Task: estimate the PBE result for Mg<sub>2</sub>LaPt<sub>9</sub> [R-3m] (remark: doubtful: it includes the strain energy of another functional's geometry).
Answer: formation energy per atom -0.63 eV per atom

Task: estimate the revPBE result for AgAl<sub>4</sub> [P-6m2] (under biaxial strain of +2% in the (11-20) plane, other dimensions fixed).
Answer: calculated bandgap energy 0.00 eV